We ran HSE06 + spin-orbit coupling on conduction electrons in ScAl₂CON [#166] and found that its absolute Seebeck coefficient S(T = 300 K) at doping level N = 1e+18 cm⁻³ is -561 μV K⁻¹, its absolute Seebeck coefficient S(T = 300 K) at doping level N = 1e+19 cm⁻³ is -363 μV K⁻¹, its absolute Seebeck coefficient S(T = 300 K) at doping level N = 1e+20 cm⁻³ is -169 μV K⁻¹ and its absolute Seebeck coefficient S(T = 300 K) at doping level N = 1e+21 cm⁻³ is -27 μV K⁻¹. We ran HSE06 + spin-orbit coupling on conduction electrons in AgNO₃ [#161] and found that its absolute Seebeck coefficient S(T = 300 K) at doping level N = 1e+18 cm⁻³ is -570 μV K⁻¹, its absolute Seebeck coefficient S(T = 300 K) at doping level N = 1e+19 cm⁻³ is -372 μV K⁻¹, its absolute Seebeck coefficient S(T = 300 K) at doping level N = 1e+20 cm⁻³ is -184 μV K⁻¹ and its absolute Seebeck coefficient S(T = 300 K) at doping level N = 1e+21 cm⁻³ is -53 μV K⁻¹. We ran HSE06 + spin-orbit coupling on p-type carriers in HfTe₅ [#63] and found that its absolute Seebeck coefficient S(T = 300 K) at doping level N = 1e+18 cm⁻³ is 0 μV K⁻¹, its absolute Seebeck coefficient S(T = 300 K) at doping level N = 1e+19 cm⁻³ is 147 μV K⁻¹ and its absolute Seebeck coefficient S(T = 300 K) at doping level N = 1e+20 cm⁻³ is 61 μV K⁻¹. We ran HSE06 + spin-orbit coupling on conduction electrons in Ca₂MgBi₂ [#36] and found that its absolute Seebeck coefficient S(T = 300 K) at doping level N = 1e+18 cm⁻³ is -372 μV K⁻¹, its absolute Seebeck coefficient S(T = 300 K) at doping level N = 1e+19 cm⁻³ is -192 μV K⁻¹ and its absolute Seebeck coefficient S(T = 300 K) at doping level N = 1e+20 cm⁻³ is -56 μV K⁻¹. We ran r2SCAN + spin-orbit coupling on p-type carriers in NaNdSe₂ [#166] and found that its absolute Seebeck coefficient S(T = 300 K) at doping level N = 1e+18 cm⁻³ is 571 μV K⁻¹, its absolute Seebeck coefficient S(T = 300 K) at doping level N = 1e+19 cm⁻³ is 374 μV K⁻¹, its absolute Seebeck coefficient S(T = 300 K) at doping level N = 1e+20 cm⁻³ is 187 μV K⁻¹ and its absolute Seebeck coefficient S(T = 300 K) at doping level N = 1e+21 cm⁻³ is 52 μV K⁻¹. We ran HSE06 + spin-orbit coupling on p-type carriers in CuCoPtS₄ [#74] and found that its absolute Seebeck coefficient S(T = 300 K) at doping level N = 1e+18 cm⁻³ is 558 μV K⁻¹, its absolute Seebeck coefficient S(T = 300 K) at doping level N = 1e+19 cm⁻³ is 363 μV K⁻¹, its absolute Seebeck coefficient S(T = 300 K) at doping level N = 1e+20 cm⁻³ is 190 μV K⁻¹ and its absolute Seebeck coefficient S(T = 300 K) at doping level N = 1e+21 cm⁻³ is 91 μV K⁻¹. We ran r2SCAN + spin-orbit coupling on electrons in Ba2SrO3 [Fddd] and found that its absolute Seebeck coefficient S(T = 300 K) at doping level N = 1e+18 cm⁻³ is -519 μV K⁻¹, its absolute Seebeck coefficient S(T = 300 K) at doping level N = 1e+19 cm⁻³ is -323 μV K⁻¹, its absolute Seebeck coefficient S(T = 300 K) at doping level N = 1e+20 cm⁻³ is -142 μV K⁻¹ and its absolute Seebeck coefficient S(T = 300 K) at doping level N = 1e+21 cm⁻³ is -33 μV K⁻¹. We ran HSE06 + spin-orbit coupling on electrons in CdAsP [I212121] and found that its absolute Seebeck coefficient S(T = 300 K) at doping level N = 1e+18 cm⁻³ is -374 μV K⁻¹, its absolute Seebeck coefficient S(T = 300 K) at doping level N = 1e+19 cm⁻³ is -188 μV K⁻¹ and its absolute Seebeck coefficient S(T = 300 K) at doping level N = 1e+20 cm⁻³ is -70 μV K⁻¹.